Calculated properties

Crystal	Symmetry	Case	experiment	Theory	Remark	Result
H-LaBO₃	-	electrons in the conduction band	-	HSE06 with spin–orbit coupling	-	Seebeck coefficient at 300 K (doping 1e+18 per cm³) -630 μV/K; Seebeck coefficient at 300 K (doping 1e+19 per cm³) -432 μV/K; Seebeck coefficient at 300 K (doping 1e+20 per cm³) -238 μV/K; Seebeck coefficient at 300 K (doping 1e+21 per cm³) -70 μV/K
Ge₂P₂S₆	No. 7	electrons in the conduction band	-	HSE06 with spin–orbit coupling	-	highest power factor over relaxation time (300 K) 7.6 ×10¹⁰ W/(m K² s); highest power factor over relaxation time (600 K) 16 ×10¹⁰ W/(m K² s); highest power factor over relaxation time (900 K) 21 ×10¹⁰ W/(m K² s)
Zr₄ON₃	No. 65	-	-	r²SCAN	without LO-TO splitting	highest zone-center phonon frequency 611 cm-1
Ta2O5	C2/m	-	Ta2O5 (phase not stated): electronic permittivity = 4.84 (refractive index squared)	r²SCAN	-	strongest Raman line 63 cm-1; strongest Raman line percent of area 41; strongest Raman line efficiency 2800 ×10⁻⁹ per cm per sr; total Raman efficiency 6800 ×10⁻⁹ per cm per sr; mean electronic permittivity 4.70
Cu₂ZnGeTe₃S	No. 8	p-type transport	-	HSE06 with spin–orbit coupling	-	Seebeck coefficient at 300 K (doping 1e+18 per cm³) 377 μV/K; Seebeck coefficient at 300 K (doping 1e+19 per cm³) 198 μV/K; Seebeck coefficient at 300 K (doping 1e+20 per cm³) 80 μV/K; Seebeck coefficient at 300 K (doping 1e+21 per cm³) 48 μV/K
MgGa₂TeSe₃	No. 1	-	-	r2SCAN+rVV10 and r2SCAN	signs depend on the cell's orientation	piezoelectric strain coefficient (d11) -1.6 pC/N; piezoelectric strain coefficient (d12) 0.8 pC/N; piezoelectric strain coefficient (d13) 0.2 pC/N; piezoelectric strain coefficient (d14) 3.2 pC/N; piezoelectric strain coefficient (d15) 0.2 pC/N; piezoelectric strain coefficient (d16) -0.1 pC/N
Rh₂Al₅	No. 194	-	-	r²SCAN	-	highest phonon energy 56 meV
TlCrS₂	No. 160	-	-	r²SCAN	may be too low, without LO-TO splitting	highest phonon frequency 344 cm-1
BiRhO₃	No. 62	-	-	r²SCAN	-	rms displacement along one axis at 0 K (Bi) 0.032 Å; rms displacement along one axis at 0 K (Rh) 0.030 Å; rms displacement along one axis at 0 K (O) 0.059 Å
Li₄SrBi₂	No. 166	-	-	r²SCAN	-	vibrational free energy (50 K) 35 meV/atom; vibrational free energy (100 K) 30 meV/atom; vibrational free energy (200 K) 9 meV/atom; vibrational free energy (298 K) -22 meV/atom; vibrational free energy (600 K) -158 meV/atom; vibrational free energy (1000 K) -397 meV/atom
Na₈As₂Se	No. 12	-	-	r2SCAN+rVV10	-	isochoric specific heat at 298 K 0.637 J/(g K)
Ge2SiO6	C2/c	holes	-	HSE06 with spin–orbit coupling	The holes are so heavy that they may hop rather than move in bands, which the calculation assumes	Seebeck coefficient at 600 K (doping 1e+18 per cm³) 807 μV/K; Seebeck coefficient at 600 K (doping 1e+19 per cm³) 609 μV/K; Seebeck coefficient at 600 K (doping 1e+20 per cm³) 410 μV/K; Seebeck coefficient at 600 K (doping 1e+21 per cm³) 208 μV/K